Computed values

[r²SCAN] (112̄0) Ba1 Ga1 H1 Sn1 surface (No. 156), 9.0 Å thick film: electron affinity χ = 3.25 eV
[HSEsol] MgSO4 (I-4), (100) surface, 10.4 Å film: electron affinity χ = 2.83 eV
[HISS] (001) Fe1 Nb2 O6 surface (No. 12), 17.9 Å thick film: electron affinity χ = 1.88 eV
[PBEsol] (101̄0) C1 Mg1 N2 surface (No. 166), 4.7 Å thick film: electron affinity χ = 3.68 eV
[HSE06] ScTiTaO6 (P42nm), (100) surface, 7.1 Å film: electron affinity χ = 4.52 eV
[HSE12s] (100) In1 P1 S2 Se2 surface (No. 5), 11.8 Å thick film: electron affinity χ = 4.15 eV
[PBEsol] GeAsSe, sheet: electron affinity χ = 4.24 eV
[r²SCAN] BaCdOS, (11-20) film, about 8 Å thick (on the ordered crystal's own axes), with Sr for the outermost Ba: electron affinity χ = 2.57 eV
[HISS+SOC] (110) As2 Cs2 Ga2 O1 surface (No. 12), 7.6 Å thick film: electron affinity χ = 1.25 eV
[r²SCAN-L] ZrGeSeTe3 (Cmc21), sheet, 2 layers: electron affinity χ = 3.94 eV
[PBEsol] (110) Ba2 Mg1 O6 S1 surface (No. 225), 8.2 Å thick film: electron affinity χ = 3.86 eV
[HSE12] (010) Cu2 S5 Sr2 U1 surface (No. 12), 7.8 Å thick film: electron affinity χ = 3.55 eV
[HSE06] (001) Ba2 O4 V1 surface (No. 139), 19.9 Å thick film (remark: doubtful: this k-mesh is coarse for a metal): electron affinity χ = 0.66 eV
[HSE06] (101̄0) Ba1 Bi2 Li4 surface (No. 166), 7.0 Å thick film (remark: doubtful: the cells may differ in a second way, such as a distortion that only some of them made, so their differences needn't come from the stated change): electron affinity χ = 2.83 eV
[PBEsol] (100) Pb2 Se1 Te1 surface (No. 31), 9.1 Å thick film: electron affinity χ = 3.90 eV
[r²SCAN] Ge1 Se1, sheet (remark: doubtful): electron affinity χ = 3.31 eV
[MS1] GeTe (R-3m), sheet, 2 layers: electron affinity χ = 3.99 eV; vs experimental value: GeTe (R3m): electron affinity = 4.2 eV (2e+20 carriers per cm³, from Al-Al2O3-GeTe junction, tunnelling)
[HISS] (100) Hg2 Se5 Zn3 surface (No. 44), 4.1 Å thick film: electron affinity χ = 3.50 eV
[LDA] (101) Br2 Cl4 Rb2 Ti1 surface (No. 139), 11.7 Å thick film: electron affinity χ = 4.75 eV
[r²SCAN] MgSnGe2O6 (C2/c), (001) surface, 8.0 Å film: electron affinity χ = 3.59 eV
[LDA] Sn3S4Se2, neutral Se vacancy in a sheet, 27-atom cell: electron affinity χ = 5.32 eV
[r²SCAN-L] SnZnSe2 (P63mc), sheet, 1 layer (remark: doubtful): electron affinity χ = 4.78 eV
[r²SCAN+SOC] (100) Ga2 Ge1 Mg1 N4 surface (No. 121), 6.9 Å thick film: electron affinity χ = 5.84 eV
[HSE06] (110) TiO₂-II surface (No. 60), 3.5 Å thick film: electron affinity χ = 3.79 eV; vs experimental value: TiO2 (phase not stated): electron affinity = 4.8 eV (single crystal, (110) face, derived from measured work function minus bulk Fermi level depth, UPS and conductivity)
[optB86b-vdW] Tl2ZnF4 (I4/mmm), (100) surface, 10.3 Å film: electron affinity χ = 3.15 eV
[HISS+SOC] Mo3 S9 Se1 W2 (No. 8), sheet, 2 ML (remark: doubtful): electron affinity χ = 4.11 eV
[r²SCAN] (100) Se3 Sn1 surface (No. 11), 5.6 Å thick film: electron affinity χ = 4.32 eV
[PBEsol] (001) Pb3 Se1 Te2 surface (No. 71), 13.4 Å thick film: electron affinity χ = 4.29 eV
[LDA] Rb4IrO4 (I4/m), (100) surface, 12.2 Å film (remark: not the ground state): electron affinity χ = 0.96 eV
[PBEsol] (110) alpha-cristobalite AlPO₄ surface, 5.1 Å thick film: electron affinity χ = 2.73 eV
[HSE06] Pb3 Se5 Sn2, (010) film, t_film ≈ 9 Å, surface ∥ parent {100}_cubic: electron affinity χ = 3.51 eV
[r²SCAN+rVV10] CaGeO3 perovskite (Pnma), (100) surface, 8.0 Å film: electron affinity χ = 4.11 eV